Calculated properties

| crystal | space group | theory | elongation of the equilibrium shape | flatness of the equilibrium shape | share of the equilibrium shape on its main form of face [%] | mean surface energy of the equilibrium shape [J/m²] | formation energy of a 5 nm particle [eV per atom] | sphericity of the equilibrium shape |
|---|---|---|---|---|---|---|---|---|
| orthorhombic Ba3IrO5 | Immm | r2SCAN | 1.06 | 1.103 | 30 | 0.78 | -2.169 | 0.93 |
| tetragonal Sr3Fe2O7 | I4/mmm | r2SCAN | 1 | 1.593 | 44 | 0.93 | -2.329 | 0.85 |